Calculated properties

NbTiLa2Ge2 [P-4m2, No. 115], ε_biax = +2% in the (001) plane, all other strains zero by r2SCAN → mean distance to the nearest neighbour 2.890 Å, shortest distance from Nb to its first shell of neighbours 2.769 Å, longest distance from Nb to its first shell of neighbours 2.961 Å
Au3Sr [R-3m, No. 166] by PBEsol → elastic constant C13 28.88 GPa, elastic constant C33 67.48 GPa, elastic constant C44 17.35 GPa, Drude plasma energy (mean over directions) 5.299 eV, Drude plasma energy (in the basal plane) 6.057 eV, Drude plasma energy (along c) 3.296 eV